formula, case, functional, result
the reactant complex of the gas-phase ligand exchange W(CH3)F5 + Al(CH3)3 → W(CH3)2F4 + Al(CH3)2F, singlet, ωB97X-D3(BJ), molar entropy at 298 K and 1 bar referenced to the isolated reactants -151.2 J/(mol K); sum of Hirshfeld atomic charges Σq over the fragment from reactant 1 0.25 e
the reactant complex of the gas-phase abstraction Sc(N(CH3)2)3 + OH → Sc(CH3NCH2)(N(CH3)2)2 + H2O, doublet, ωB97X-D3(BJ), molar entropy at 298 K and 1 bar referenced to the isolated reactants -131.0 J/(mol K); additional inter-reactant Sc–O bond distance 1.91 Å; MBO of the extra Sc–O bond between the two reactants 0.88; sum of Hirshfeld atomic charges Σq over the fragment from reactant 1 0.31 e; excess of spin-up over spin-down electrons on the first reactant's atoms 1.00
reactant complex of the gas-phase ligand exchange MoO2(acac)2 + Zn(C2H5)2 → MoO2(C2H5)(acac) + Zn(C2H5)(acac), singlet; acac: acetylacetonate, ωB97X-D3(BJ), molar entropy at 298 K and 1 bar referenced to the isolated reactants -203.0 J/(mol K); sum of Hirshfeld atomic charges Σq over the fragment from reactant 1 0.19 e
the reactant complex of the gas-phase protolysis MoO(OH)3Cl + H2O → MoO(OH)4 + HCl, singlet, ωB97X-D3(BJ), molar entropy at 298 K and 1 bar referenced to the isolated reactants -139.1 J/(mol K); sum of Hirshfeld atomic charges Σq over the fragment from reactant 1 -0.13 e
reactant complex of the gas-phase oxygen transfer MoCp(CO)(NO) + N2O → MoOCp(CO)(NO) + N2, S = 0, ωB97X-D3(BJ) (ωB97X-V for some structures), molar entropy at 298 K and 1 bar referenced to the isolated reactants -150.7 J/(mol K)
product adduct Nb(N(CH3)2)4Cl···HN(CH3)2 of the gas-phase protolysis of Nb(N(CH3)2)5 by HCl, S = 0, ωB97X-D3(BJ), molar entropy at 298 K and 1 bar referenced to the isolated reactants -160.7 J/(mol K); sum of Hirshfeld atomic charges Σq over the fragment from reactant 1 0.21 e
intermediate of the gas-phase reaction RuCp2 + Si(OH)(OSiH3)3 → RuCp(OH) + Si(OSiH3)3(cyclo[CHCHCHCHCH]), "singlet, with both the old and the new bonds; second reactant: a molecular model of a lone silanol; surface modeled: silica", ωB97X-D3(BJ), molar entropy at 298 K and 1 bar referenced to the isolated reactants -231.2 J/(mol K); sum of Hirshfeld atomic charges Σq over the fragment from reactant 1 0.41 e
the reactant complex of the gas-phase protolysis MoI4 + HCOOH → Mo(HCOO)I3 + HI, triplet, ωB97X-D3(BJ), molar entropy at 298 K and 1 bar referenced to the isolated reactants -147.5 J/(mol K); sum of Hirshfeld atomic charges Σq over the fragment from reactant 1 -0.15 e; excess of spin-up over spin-down electrons on the first reactant's atoms 1.96
intermediate of the gas-phase ligand exchange MoOF4 + Al(N(CH3)2)3 → MoO(N(CH3)2)F3 + Al(N(CH3)2)2F, "singlet state, old and new bonds both present", ωB97X-D3(BJ), molar entropy at 298 K and 1 bar referenced to the isolated reactants -186.2 J/(mol K); sum of Hirshfeld atomic charges Σq over the fragment from reactant 1 -0.04 e
entrance-channel complex of the gas-phase MoBr4 + HCOOH → Mo(HCOO)Br3 + HBr protolysis, spin triplet, ωB97X-D3(BJ), molar entropy at 298 K and 1 bar referenced to the isolated reactants -146.5 J/(mol K); sum of Hirshfeld atomic charges Σq over the fragment from reactant 1 -0.15 e; excess of spin-up over spin-down electrons on the first reactant's atoms 1.96
pre-reaction complex of the gas-phase ligand exchange ZrHCl3 + BH3 → ZrH2Cl2 + BH2Cl, S = 0, ωB97X-D3(BJ), molar entropy at 298 K and 1 bar referenced to the isolated reactants -151.6 J/(mol K); additional inter-reactant Zr–B bond distance 2.28 Å; MBO of the extra Zr–B bond between the two reactants 0.59; additional inter-reactant Zr–H bond distance 2.11 Å; MBO of the extra Zr–H bond between the two reactants 0.26; additional inter-reactant H–B bond distance 1.25 Å
entrance-channel complex of the gas-phase SiBr3OH + H2O → SiBr2(OH)2 + HBr protolysis, S = 0, ωB97X-D3(BJ), molar entropy at 298 K and 1 bar referenced to the isolated reactants -129.2 J/(mol K); sum of Hirshfeld atomic charges Σq over the fragment from reactant 1 -0.10 e
exit-channel complex of the gas-phase NbH3Cl2 + AlH3 → NbH4Cl + AlH2Cl ligand exchange, S = 0, ωB97X-D3(BJ), molar entropy at 298 K and 1 bar referenced to the isolated reactants -153.1 J/(mol K); additional inter-reactant Nb–Al bond distance 2.70 Å; MBO of the extra Nb–Al bond between the two reactants 0.49; additional inter-reactant Nb–H bond distance 1.88 Å; MBO of the extra Nb–H bond between the two reactants 0.51; sum of Hirshfeld atomic charges Σq over the fragment from reactant 1 -0.08 e
exit-channel complex of the gas-phase RuF5 + SiCl4 → RuClF4 + SiCl3F ligand exchange, quartet state, ωB97X-D3(BJ), molar entropy at 298 K and 1 bar referenced to the isolated reactants -151.5 J/(mol K); sum of Hirshfeld atomic charges Σq over the fragment from reactant 1 -0.25 e; excess of spin-up over spin-down electrons on the first reactant's atoms 2.83
pre-reaction complex of the gas-phase ligand exchange TaH3Cl2 + SiH4 → TaH4Cl + SiH3Cl, S = 0, ωB97X-D3(BJ), molar entropy at 298 K and 1 bar referenced to the isolated reactants -132.2 J/(mol K); additional inter-reactant Ta–Si bond distance 3.19 Å; MBO of the extra Ta–Si bond between the two reactants 0.19; sum of Hirshfeld atomic charges Σq over the fragment from reactant 1 -0.08 e
entrance-channel complex of the gas-phase MoClF3 + HF → MoF4 + HCl protolysis, spin triplet, ωB97X-D3(BJ), molar entropy at 298 K and 1 bar referenced to the isolated reactants -122.9 J/(mol K); sum of Hirshfeld atomic charges Σq over the fragment from reactant 1 -0.13 e; excess of spin-up over spin-down electrons on the first reactant's atoms 1.98
reactant complex of the gas-phase abstraction Mo(PhMe)2 + CH3 → Mo(cyclo[C(CH2)CHCHCHCHCH])(PhMe) + CH4, calculated as a doublet, ωB97X-D3(BJ), molar entropy at 298 K and 1 bar referenced to the isolated reactants -97.4 J/(mol K); sum of Hirshfeld atomic charges Σq over the fragment from reactant 1 0.00 e; excess of spin-up over spin-down electrons on the first reactant's atoms 0.02
product complex of the gas-phase ligand exchange Sn(N(CH3)2)4 + BH3 → SnH(N(CH3)2)3 + BH2N(CH3)2, S = 0, ωB97X-D3(BJ), molar entropy at 298 K and 1 bar referenced to the isolated reactants -181.1 J/(mol K); additional inter-reactant N–B bond distance 1.61 Å; MBO of the extra N–B bond between the two reactants 0.75; sum of Hirshfeld atomic charges Σq over the fragment from reactant 1 0.27 e
reactant complex of the gas-phase ligand exchange Ti(CH3CH(CH3)O)4 + Al(CH3)3 → Ti(CH3CH(CH3)O)3(CH3) + Al(CH3CH(CH3)O)(CH3)2, S = 0, ωB97X-D3(BJ), molar entropy at 298 K and 1 bar referenced to the isolated reactants -192.2 J/(mol K); sum of Hirshfeld atomic charges Σq over the fragment from reactant 1 0.28 e
the reactant complex of the gas-phase ligand exchange ScHCl2 + AlH3 → ScH2Cl + AlH2Cl, singlet, ωB97X-D3(BJ), molar entropy at 298 K and 1 bar referenced to the isolated reactants -148.5 J/(mol K); additional inter-reactant Sc–Al bond distance 2.83 Å; MBO of the extra Sc–Al bond between the two reactants 0.39; additional inter-reactant H–Al bond distance 1.72 Å; MBO of the extra H–Al bond between the two reactants 0.48; sum of Hirshfeld atomic charges Σq over the fragment from reactant 1 0.03 e
reactant complex of the gas-phase protolysis Mo((CH3)3CN)2Cl2 + HCOOH → Mo((CH3)3CN)2(HCOO)Cl + HCl, S = 0, ωB97X-D3(BJ), molar entropy at 298 K and 1 bar referenced to the isolated reactants -173.5 J/(mol K); sum of Hirshfeld atomic charges Σq over the fragment from reactant 1 -0.09 e
the reactant complex of the gas-phase ligand exchange ZrHF3 + AlH3 → ZrH2F2 + AlH2F, singlet, ωB97X-D3(BJ), molar entropy at 298 K and 1 bar referenced to the isolated reactants -153.5 J/(mol K); additional inter-reactant Zr–Al bond distance 2.67 Å; MBO of the extra Zr–Al bond between the two reactants 0.51; additional inter-reactant Zr–H bond distance 2.16 Å; MBO of the extra Zr–H bond between the two reactants 0.29; additional inter-reactant H–Al bond distance 1.66 Å
the reactant complex of the gas-phase ligand exchange Al(C2H5)2Cl + Zn(C2H5)2 → Al(C2H5)3 + Zn(C2H5)Cl, singlet, ωB97X-D3(BJ), molar entropy at 298 K and 1 bar referenced to the isolated reactants -194.8 J/(mol K); additional inter-reactant Al–Zn bond distance 2.47 Å; MBO of the extra Al–Zn bond between the two reactants 0.16; additional inter-reactant C–Zn bond distance 2.25 Å; MBO of the extra C–Zn bond between the two reactants 0.35; sum of Hirshfeld atomic charges Σq over the fragment from reactant 1 -0.17 e